The (11-20) surface of MgCd2Te3 in P3m1 (9.3 Å film) was studied in RPBE (remark: doubtful: it includes the strain energy of another functional's geometry), where its surface energy equals 0.2 J/m².

Within r2SCAN, SnCuAg2(010) in P21/m (4.6 Å thick film) is found to have a density of states within about 0.2 eV of the Fermi level of 0.431 states/eV per atom.

SnZr2PbO8 in Cmm2 was studied in PBEsol, where its volume equals 13 Å³ per atom.

Within PBEsol, Sc4Au4SnGe3 in P-43m is found to have a volume of 20 Å³ per atom.